Compound  Symmetry  Case  Theory  Remark  Result
second transition state in the aqueous cleavage of the Si-C bond of Si(OH)3-CH3 (a cluster model of a low-k organosilicate) by F⁻  -  6 further explicit waters, etchant at 1 mol/L, associative path; at this point: Si-C breaks and H transfer  B3LYP-D4/C-PCM  -  Si–C_LG distance (LG: leaving group) 2.453 angstrom; unsigned wavenumber of the imaginary mode 1324 cm⁻¹
GaP  F-43m  In on Ga's site at the P core of the perfect 60° dislocation, Burgers vector 1/2⟨110⟩, line along ⟨110⟩, glide plane (111), core structure: glide set, with a 5/7 ring and a single period, one defect per 15.4 Å of line  r2SCAN meta-GGA  this method missed its lab check in Si  Eb to the dislocation (q = 0, Eb > 0 attractive) 0.56 eV
amorphous gallium zinc oxide with an atomic Ga:Zn ratio of 1:2  -  Ga atom (neighbours O at 1.82, 1.88 and 1.88 Å; nearest metal Zn at 2.74 Å; 1.73 Å from the defect) with the most spin in its sphere at an O vacancy holding one H (charge 0; as H on metal; the missing O was bonded to 1 Ga and 2 Zn; nearest metals Zn at 1.2 Å, Ga at 1.7 Å, Zn at 2.5 Å, Zn at 3.3 Å and Ga at 3.4 Å)  HSE06 on r2SCAN geometries  a learned potential made the glass; it may ionize in a larger cell; this form is never the stable one in HSE06  s-orbital spin population in the atom's PAW sphere 0.099 electrons; p-projected spin density integrated over the atomic PAW sphere 0.098 electrons; l = 2 spin population in the atom's PAW augmentation sphere 0.006 electrons
h-BN-like Zn0.67Mg0.33O with 4.17% La and 2.08% compensating vacancies on the cation sublattice, constrained to be planar  -  zero stress, one Zn29Mg16La2O48 special quasirandom structure (SQS)  DFT-LDA  not checked against measurements  total energy difference with respect to the wurtzite phase 40.5 meV per formula unit
a-In–Ga–Zn–O with cation ratio In:Ga:Zn = 3:1:1  -  Zn atom (neighbours O at 1.94, 1.97, 2.05 and 2.49 Å; H at 1.73 Å; nearest metal Ga at 2.87 Å; 1.73 Å from the defect) at an O vacancy holding two H (charge 0; as two H on metals; the missing O was bonded to 2 In and 1 Ga; nearest metals In at 1.8 Å, Ga at 2.0 Å, In at 2.9 Å, Zn at 3.1 Å and In at 3.3 Å)  LAK on r2SCAN geometries  such values missed their lab check; a learned potential made the glass; includes a lasting rearrangement of the glass  ⁶⁷Zn quadrupole coupling constant (C_Q) 11.2 MHz; asymmetry parameter η of the electric field gradient tensor 0.37
amorphous indium gallium oxide with an atomic In:Ga ratio of 1:5  -  Ga atom (bonded to 5 O; 2.33 Å from the defect) at interstitial H (charge -1; as a hydroxyl; nearest metals Ga at 2.3 Å, Ga at 2.8 Å, Ga at 2.8 Å, Ga at 2.8 Å and Ga at 3.2 Å)  r2SCAN meta-GGA  not checked against measurements; a learned potential made the glass; the structure isn't a minimum in HSE06; metals trap two of the electrons, and in HSE06 such forms are almost never as stable as charge +1; without the cell's charged background, about 0.2 eV higher per unit of positive charge; with the core hole its sign may differ  initial-state Ga 1s core-level shift (CLS) from the mean Ga binding energy in the defect-free film 0.39 eV; initial-state Ga 1s core-level binding energy shift relative to the same atom in the defect-free structure 0.10 eV
reaction Ru(cymene)(tmm)* → Ru(cyclo[C(CH(CH3)2)CHCHC(CH2)CHCH])(tmm)* + H* on Ru(0001) precovered with 7.5 CO per nm²  -  1.59 nm² cell, cymene: p-cymene, tmm: trimethylenemethane  rev-vdW-DF2  this method missed its lab check on clean surfaces' barriers  activation energy from the adsorbed reactant 0.50 eV; transition-state energy relative to that on the clean surface, both referenced to the gas phase 0.13 eV
Al2O3/Ge(001) stack  -  Al atom (bonded to 5 O at 1.79 to 1.98 Å; 3.4 Å from the defect's centre; 2.9 Å into the amorphous Al2O3 from the interface) at a Ge dangling bond (backed by three Ge) (charge +1; 0.3 Å into the Ge from the interface) in a stack  r2SCAN ΔSCF on HSE06 geometries  atoms' shifts narrowly missed their lab check; one small model of the interface; includes a wider rearrangement of the stack; the frozen core made Al's shifts 12% off in test molecules  Al 2p chemical shift relative to the same atom in the absence of the defect 1.07 eV
H2 adsorbed on Ir(211) precovered with 1.8 CH2CHCH2 per nm²  -  1.09 nm² cell  r2SCAN+rVV10//rev-vdW-DF2  the same calculation in rev-vdW-DF2 missed its lab check on clean surfaces; it may split as it lands  adsorption energy (negative values indicate binding) -0.10 eV
O vacancy with 2 N in place of 2 O beside it near the interface of Al2O3 on Si(001)  -  depth 0.2 Å into a-Al2O3 above interface 1, the upper Si(001) face  HSE06 hybrid DFT  one site in one model; its rebonding leaves an atom further out short of a bond; its depth differs with its charge  net spin magnetic moment in charge state 0 0.00 Bohr magnetons
MoS2  -  recoiling Mo atom, 2H polytype, bonded to 6 S, 150-atom cell at 0 K, at r2SCAN+rVV10's lattice, kicked along [-1 0.52 0.48 0.11], 36° from pointing at a bonded neighbour, on a line that passes 0.9 Å from the Mo atom 3.0 Å ahead, one trajectory after a recoil of 32.6 eV  RPBE on r2SCAN geometries  not checked against measurements  maximum potential energy along the trajectory relative to the perfect crystal 23.49 eV
a-SiO2 terminated by OH at an areal density of 4.1 nm⁻²  -  band of the O-H stretch of hydrogen-bonded OH bonded to Si (one mode per cell) at the reacting site after the step O-H* + (O)2Hf(NEtMe)2* → (O)3Hf(NEtMe)* + HNEtMe (earlier: Hf(NEtMe)4 binds at O-H and loses NEtMe as HNEtMe, then the grafted group loses NEtMe as HNEtMe to another O-H), supercell cross-section 1.5 nm²  DFT (PBEsol)  one small patch, and a learned potential made the glass; the product may have lower forms  average bond length for the stretching mode 0.989 angstrom
TaB2  P6/mmm  Ru migration by the vacancy mechanism, on Ta's site, paired with a vacancy of Ta  optB86b-vdW on r2SCAN geometries  not checked against measurements; activation energies built on it missed their lab check  Em in the (001) plane 4.66 eV; upper bound on the barrier to 3D long-range migration, Em 7.65 eV; highest transition-state energy among the impurity hops, referenced to the ground-state impurity–vacancy complex 2.58 eV
Ta at the coincidence boundary between Cu (111) and Ti (0001)  -  solute coverage 1 atom per 0.66 nm², 4:3 coincidence cell, 30° rotation, Ti strained -0.6% and -0.6%  RPBE  not checked against measurements; an idealized interface, with no sites tried inside the Ti  E_seg,min (from a bulk Cu substitutional site, negative if bound) -0.38 eV
Ge-I  -  Ga_Ge–In_Ge pair, N↑ − N↓ equivalent to 0 μB at q = 0 and 1 μB at q = -1  HISS  the pair isn't bound at some charges; such values missed their lab check  free-to-bound emission linewidth at 0 K (electron capture in charge state 0) 0.16 eV
(Zn, Ti) co-doped layered hexagonal Al0.67Sc0.33N with 8.33% Zn and 8.33% Ti on the cation sites, layers held flat  -  zero stress, one Al24Sc16Ti4Zn4N48 special quasirandom structure (SQS)  r2SCAN+rVV10  -  ECN(Al) 4.4; mean bond length at Al sites 1.971 angstrom; ECN(Sc) 4.8; mean bond length at Sc sites 2.116 angstrom; ECN(Ti) 4.7; mean bond length at Ti sites 1.998 angstrom